DFT results

r2SCAN meta-GGA gives Mn7KO12 (#204) a net magnetization of 1.3 Bohr magnetons per atom.

HSE06 hybrid DFT predicts that MnLiO2 (#2) (-4.5% biaxial strain in (001), no Poisson relaxation) has a net magnetization of 0.0 Bohr magnetons per atom.

HSEsol gives a sheet of CuF2 a net magnetization of 0.3 Bohr magnetons per atom.

DFT (PBE) gives MnN (I-4m2) (+0.75% biaxial strain in the (001) plane) a net magnetization of 0.0 Bohr magnetons per atom.

PBE+U predicts that Gd4Ni13B4 (Cmmm) has a net magnetization of 1.3 Bohr magnetons per atom.

r2SCAN meta-GGA gives NiPd (R-3m) (remark: doubtful) a net magnetization of 0.6 Bohr magnetons per atom.

DFT (PBEsol) predicts that AlNiCoFe (#99) ([100], [001] shear strain component = +1.5%) has a net magnetization of 1.1 Bohr magnetons per atom.

DFT-LDA gives Fe4N (#221) a net magnetization of 1.3 Bohr magnetons per atom. In experiments on it, the saturation moment per atom is 1.78 μB (0 K, absolute saturation).

HSE06 hybrid DFT gives VSe2 (#164) (remark: not the ground state; doubtful) a net magnetization of 0.4 Bohr magnetons per atom.

rev-vdW-DF2 gives MnPSe3 (#12) a net magnetization of 0.9 Bohr magnetons per atom.

r2SCAN meta-GGA gives AlMn2P2 (#65) a net magnetization of 1.1 Bohr magnetons per atom.

DFT-LDA gives MnWS2Se2 (#156) a net magnetization of 0.2 Bohr magnetons per atom.